Calculated properties

1. the reaction H2O2* → OOH* + H* on Mo(110) precovered with 12.5 CO per nm², 1.12 nm² cell: harmonic transition-state theory on RPBE//rev-vdW-DF2 (remark: the barrier may be far too high, as the path may not begin at the reactant's lowest pose; only an estimate, as no saddle converged; may be too fast, as any rise to the separated fragments isn't counted; a reactant or product has no intact minimum; the reactant is unbound in this method, so this means little) log10 of the forward rate constant in s⁻¹ (200 °C) 8.2, log10 of the forward rate constant in s⁻¹ (300 °C) 9.1, log10 of the forward rate constant in s⁻¹ (400 °C) 9.7
2. Si2H6(ads) → SiH3SiH2(ads) + H(ads) on acetylacetonate-covered Ir(211) (1.6 ligands/nm²), 1.82 nm² cell, acac: acetylacetonate: harmonic transition-state theory on optB88-vdW//rev-vdW-DF2 (remark: the same calculation in rev-vdW-DF2 missed its lab check on clean surfaces' barriers; it may split as it lands; the layer has a lower arrangement that the search missed; the search may have missed a lower arrangement of the layer; the saddle is mainly another motion than the bond's breaking; may be too fast, as any rise to the separated fragments isn't counted; a reactant or product has no intact minimum) log10 of the forward rate constant in s⁻¹ (200 °C) 11.9, log10 of the forward rate constant in s⁻¹ (300 °C) 12.0, log10 of the forward rate constant in s⁻¹ (400 °C) 12.0
3. reaction AlH3(N(CH3)3)* → AlH3* + N(CH3)3* on Ru(0001) precovered with 1.3 hfac per nm², 1.59 nm² cell, hfac: hexafluoroacetylacetonate: harmonic transition-state theory on r²SCAN+rVV10//rev-vdW-DF2 (remark: the same calculation in rev-vdW-DF2 missed its lab check on clean surfaces' barriers; it may split as it lands; may be too fast, as any rise to the separated fragments isn't counted) log10 of the forward rate constant in s⁻¹ (200 °C) -7.3, log10 of the forward rate constant in s⁻¹ (300 °C) -3.8, log10 of the forward rate constant in s⁻¹ (400 °C) -1.3
4. CH3OH(ads) → CH2OH(ads) + H(ads) on acetylacetonate-covered Rh(111) (1.9 ligands/nm²), 1.57 nm² cell, acac: acetylacetonate: harmonic transition-state theory on r²SCAN+rVV10//rev-vdW-DF2 (remark: the same calculation in rev-vdW-DF2 missed its lab check on clean surfaces' barriers; the barrier may be too high, as the path starts above the reactants' lowest state; the slab's lower magnetic state isn't used) log10 of the forward rate constant in s⁻¹ (200 °C) 5.6, log10 of the forward rate constant in s⁻¹ (300 °C) 6.9, log10 of the forward rate constant in s⁻¹ (400 °C) 7.8, log10 of the backward rate constant in s⁻¹ (300 °C, per site at unit coverages) 7.8